Calculated properties

r²SCAN+SOC gives In2NSb in P3m1 (on the lattice of In2NAs) a density of states within about 0.4 eV of the Fermi level of 0.237 states/eV per atom.
SOGGA predicts that Mn2FeCoAl8 in #139 has a density of states within about 0.4 eV of the Fermi level of 0.541 states/eV per atom, a spin polarisation near the Fermi level of -27.37 %, a highest zone-centre vibration of the computed cell of 443.8 cm⁻¹ and a largest spin moment on one atom of 1.023 μB.
r2SCAN predicts that Pt2B in #58 has a density of states within about 0.4 eV of the Fermi level of 0.272 states/eV per atom and a highest zone-centre vibration of the computed cell of 632.9 cm⁻¹.
HSE06 gives VTaC2 in #99 a density of states within about 0.4 eV of the Fermi level of 0.340 states/eV per atom.
LDA gives Hf2InN2 in P2/m a density of states within about 0.4 eV of the Fermi level of 0.283 states/eV per atom.
r2SCAN predicts that L10 AuPd has a density of states within about 0.4 eV of the Fermi level of 0.751 states/eV per atom, a Drude plasma energy (mean over directions) of 6.426 eV, a Drude plasma energy (in the basal plane) of 6.416 eV, a Drude plasma energy (along c) of 6.446 eV, a resistivity times mean free path, ρλ (mean over directions) of 9.217 10⁻¹⁶ Ω m² and a resistivity times mean free path, ρλ (in the basal plane) of 9.233 10⁻¹⁶ Ω m².
optB88-vdW gives LuSc2S4 in #12 a density of states within about 0.4 eV of the Fermi level of 0.330 states/eV per atom.
LDA gives Ti4AlSb in #2 a density of states within about 0.4 eV of the Fermi level of 0.939 states/eV per atom.
HSE06 gives Cd3Pt2Au in #123 a density of states within about 0.4 eV of the Fermi level of 0.225 states/eV per atom and a highest zone-centre vibration of the computed cell of 170.8 cm⁻¹.
vdW-DF3-opt2 predicts that Al3N2Sb in #156 (remark: doubtful) has a density of states within about 0.4 eV of the Fermi level of 0.208 states/eV per atom.
PBEsol predicts that ordered Ta0.5Nb0.5Pt in #12 has a density of states within about 0.4 eV of the Fermi level of 0.772 states/eV per atom, a shear modulus (Hill average) of 121.4 GPa, a Young's modulus (Hill average) of 315.4 GPa, a highest zone-centre vibration of the computed cell of 232.2 cm⁻¹, an energy of mixing from NbPt and TaPt in the Pmma structure of -4.006 meV/atom and a Poisson's ratio (Hill average) of 0.299.
PBEsol predicts that Ca3Sr3As4P2 in P-62m (remark: doubtful) has a density of states within about 0.4 eV of the Fermi level of 0.101 states/eV per atom.
HSE06 predicts that Zr3AgAu5Al3 in #44 has a density of states within about 0.4 eV of the Fermi level of 0.272 states/eV per atom.
OFR2 gives Sr4Ir4CdInSi2 in #107 a density of states within about 0.4 eV of the Fermi level of 0.403 states/eV per atom and an energy of mixing from Sr2Ir2InSi and Sr2Ir2CdSi in the P4mm structure of 0.031 meV/atom.
LDA gives Ba4Ge3O10 in #139 (at the lattice parameters of Ba4Sn3O10) a density of states within about 0.4 eV of the Fermi level of 0.293 states/eV per atom.
r²SCAN+rVV10 gives GeAs4STe6 in #164 (at the lattice parameters of GeSb4STe6) a density of states within about 0.4 eV of the Fermi level of 0.194 states/eV per atom.
LDA predicts that ordered Sn1.25Si0.75Pb in #156 has a density of states within about 0.4 eV of the Fermi level of 0.234 states/eV per atom.
HSE06 gives Ca2Os2Si2C in #12 a density of states within about 0.4 eV of the Fermi level of 0.273 states/eV per atom, a shear modulus (Hill average) of 69.67 GPa, a Young's modulus (Hill average) of 171.9 GPa, a highest zone-centre vibration of the computed cell of 916.3 cm⁻¹, a Poisson's ratio (Hill average) of 0.234 and a longitudinal speed of sound in a polycrystal of 5.256 km/s.
r²SCAN+rVV10 gives Ta4Ni5Ir3 in #12 a density of states within about 0.4 eV of the Fermi level of 0.783 states/eV per atom and an energy of mixing from TaIr2 and TaNi2 in the Cmmm structure of 9.381 meV/atom.
PBEsol gives ordered Ba0.5Ca1.5SnBi in #69 a density of states within about 0.4 eV of the Fermi level of 0.486 states/eV per atom, a shear modulus (Hill average) of 17.95 GPa, a Young's modulus (Hill average) of 46.51 GPa, a highest zone-centre vibration of the computed cell of 173.0 cm⁻¹, a Poisson's ratio (Hill average) of 0.296 and a longitudinal speed of sound in a polycrystal of 3.154 km/s.
PBEsol gives Ta5Ge in #10 a density of states within about 0.4 eV of the Fermi level of 0.803 states/eV per atom.
HSE06 gives Eu2Ag6AlGa3 in P-6m2 a density of states within about 0.4 eV of the Fermi level of 0.378 states/eV per atom, a spin polarisation near the Fermi level of 5.88 % and a largest spin moment on one atom of 7.044 μB.
HSE06 gives SrAg2GeSi in #42 a density of states within about 0.4 eV of the Fermi level of 0.266 states/eV per atom.
r2SCAN predicts that ordered ZrMoAl0.75Ga0.25 in #38 (ε_biax = +2.4% in the (001) plane) has a density of states within about 0.4 eV of the Fermi level of 0.522 states/eV per atom and a mean in-plane stress, positive in tension of 6.808 GPa.
PBEsol gives EuNiZnAl2 in #42 a density of states within about 0.4 eV of the Fermi level of 1.727 states/eV per atom, a spin polarisation near the Fermi level of 65.51 % and a largest spin moment on one atom of 6.659 μB.
r2SCAN gives Mg2CuAgAl2 in #12 a density of states within about 0.4 eV of the Fermi level of 0.242 states/eV per atom, a highest zone-centre vibration of the computed cell of 425.9 cm⁻¹ and an energy of mixing from MgCuAl and MgAgAl in the Imma structure of 9.668 meV/atom.
r2SCAN predicts that Hf2ZrGa3Al6 in #69 (+1.6% equibiaxial strain in (001), other strain components zero) has a density of states within about 0.4 eV of the Fermi level of 0.289 states/eV per atom, an energy relative to the unstrained cell of 8.030 meV/atom and a mean in-plane stress, positive in tension of 4.476 GPa.
optB88-vdW predicts that Mo3RuCN in #5 has a density of states within about 0.4 eV of the Fermi level of 0.666 states/eV per atom.
LDA predicts that Ni2InF8 in #12 (remark: not the ground state) has a density of states within about 0.4 eV of the Fermi level of 0.682 states/eV per atom, a spin polarisation near the Fermi level of -15.24 % and a largest spin moment on one atom of 1.103 μB.
WC predicts that MgInGa4O8 in #216 has a density of states within about 0.4 eV of the Fermi level of 0.088 states/eV per atom.
r²SCAN+rVV10 predicts that SnW4S3Se7 in #156 (at the lattice parameters of SnPt4S3Se7) has a density of states within about 0.4 eV of the Fermi level of 0.539 states/eV per atom.
LAK predicts that TiO in #187 has a density of states within about 0.4 eV of the Fermi level of 0.068 states/eV per atom.